Computed values

With DFT-LDA, we obtain for a (010)-oriented film of Ca2PdAu (approximately 9 Å thick, indexed in the ordered unit cell, with Cu on the outermost Au sites) (remark: doubtful) a density of states within about 0.2 eV of the Fermi level of 0.448 states/eV per atom.
Calculations on the (110) surface of Li4IrO5 (I4/m) (9.4 Å film) with r2SCAN-L yield a density of states within about 0.2 eV of the Fermi level of 0.580 states/eV per atom.
Calculations on a freestanding sheet of TaPdTe2 (P21/c) (2 ML) with rVV10 (remark: doubtful) yield a density of states within about 0.2 eV of the Fermi level of 0.489 states/eV per atom.
With r2SCAN+D3(BJ), we obtain for the (110) surface of Ba2Pt3 (Cmce) (9.7 Å film) a density of states within about 0.2 eV of the Fermi level of 0.375 states/eV per atom.
With optB88-vdW, we obtain for a (11-20)-oriented film of TiMoC (thickness: approx. 8 Å) a density of states within about 0.2 eV of the Fermi level of 0.847 states/eV per atom.
With SCAN+rVV10, we obtain for Ti4Mo (101) (I4/m) (8.7-Å-thick slab) a density of states within about 0.2 eV of the Fermi level of 1.276 states/eV per atom.
With WC, we obtain for the (001) surface of Cu8Sn (I4/mmm) (5.6 Å film) a density of states within about 0.2 eV of the Fermi level of 0.356 states/eV per atom.
With GGA-PBEsol, we obtain for La2RhAl4Ge2 (I4/mmm) a density of states within about 0.2 eV of the Fermi level of 0.475 states/eV per atom, a shear modulus (Hill average) of 55.62 GPa, a Young's modulus (Hill average) of 137.5 GPa, an elastic constant C11 of 168.0 GPa, an elastic constant C12 of 50.43 GPa and an elastic constant C13 of 40.46 GPa.
Calculations on the (001) surface of PdAu2Sn2 (C2/c) (9.8 Å film) with GGA-PBEsol (remark: doubtful) yield a density of states within about 0.2 eV of the Fermi level of 0.454 states/eV per atom.
With DFT-LDA, we obtain for the (0001) surface of In8GaSn6 (R-3) (12.7 Å film) a density of states within about 0.2 eV of the Fermi level of 0.487 states/eV per atom.
Calculations on La3IrNi2Sn3 (10-10) (P-62m) (12.8-Å-thick slab) with r²SCAN yield a density of states within about 0.2 eV of the Fermi level of 0.470 states/eV per atom.
Calculations on PdAuNiSn2 (11-20) (P3m1) (4.4-Å-thick slab) with GGA-PBEsol (remark: doubtful) yield a density of states within about 0.2 eV of the Fermi level of 0.589 states/eV per atom.
With r2SCAN+D3(BJ)-ATM, we obtain for Zr2Sn (10-10) (P63/mmc) (8.7-Å-thick slab) a density of states within about 0.2 eV of the Fermi level of 0.844 states/eV per atom.
Calculations on Y3Au2Ag3 (10-10) (P-62m) (12.8-Å-thick slab) with HSE yield a density of states within about 0.2 eV of the Fermi level of 0.628 states/eV per atom.
Calculations on Ti6Bi2N (0001) (P-3m1) (9.6-Å-thick slab) with r²SCAN yield a density of states within about 0.2 eV of the Fermi level of 1.162 states/eV per atom.
With GGA-PBEsol, we obtain for Y3CBi (10-10) (P63/mmc) (5.8-Å-thick slab) a density of states within about 0.2 eV of the Fermi level of 0.972 states/eV per atom.
With HSE, we obtain for CaPdAuGa2 (100) (P4/nmm) (8.4-Å-thick slab) (remark: doubtful) a density of states within about 0.2 eV of the Fermi level of 0.511 states/eV per atom.
Calculations on NbIr8 (110) (I4/mmm) (17.4-Å-thick slab) with GGA-PBEsol yield a density of states within about 0.2 eV of the Fermi level of 1.007 states/eV per atom.
With vdW-DF3-opt2, we obtain for orthorhombic MoB (100) (7.8-Å-thick slab) a density of states within about 0.2 eV of the Fermi level of 0.655 states/eV per atom.
Calculations on GaAlNAs (Pmn21) with DFT-LDA yield a density of states within about 0.2 eV of the Fermi level of 0.075 states/eV per atom.
With HSE, we obtain for Ba3Ag4Sn2 (C2/m) a density of states within about 0.2 eV of the Fermi level of 0.413 states/eV per atom.
Calculations on the (110) surface of Rh2ZnB (Cmcm) (8.4 Å film) with GGA-PBEsol yield a density of states within about 0.2 eV of the Fermi level of 0.439 states/eV per atom.
Calculations on a freestanding sheet of Zr3TaTe8 (R-3m) (number of layers: 1) with HSE06+D3(BJ) (remark: doubtful) yield a density of states within about 0.2 eV of the Fermi level of 0.323 states/eV per atom.
Calculations on Ru2CuAl3 (010) (Cmmm) (6.2-Å-thick slab) with vdW-DF-cx yield a density of states within about 0.2 eV of the Fermi level of 0.444 states/eV per atom.
Calculations on a (010) film of Sc3Ta2NbC6 (about 14 Å thick ({11-20} on the underlying hexagonal axes)) with HISS yield a density of states within about 0.2 eV of the Fermi level of 0.153 states/eV per atom.
With r2SCAN+rVV10+SOC, we obtain for YCoAl2 (001) (Cmcm) (7.0-Å-thick slab) a density of states within about 0.2 eV of the Fermi level of 0.516 states/eV per atom.
Calculations on ScPtPdIn (F-43m) with HISS+SOC yield a density of states within about 0.2 eV of the Fermi level of 0.363 states/eV per atom and a mean Fermi velocity of 8.567 10⁵ m/s.
With HISS, we obtain for PtTe5 (P2/m) a density of states within about 0.2 eV of the Fermi level of 0.096 states/eV per atom.
Calculations on the (001) surface of CeRuSn (C2/m) (4.8 Å film) with HSE yield a density of states within about 0.2 eV of the Fermi level of 0.522 states/eV per atom.
Calculations on WRu3Al2 (P4/mmm) with DFT-LDA yield a density of states within about 0.2 eV of the Fermi level of 0.556 states/eV per atom.
Calculations on a (110) film of La5ScZn4 (about 8 Å thick, with Hg for the outermost Zn) with GGA-PBEsol yield a density of states within about 0.2 eV of the Fermi level of 1.159 states/eV per atom.
With HSE, we obtain for ScZrN2 (11-20) (R-3m) (4.8-Å-thick slab) a density of states within about 0.2 eV of the Fermi level of 0.375 states/eV per atom.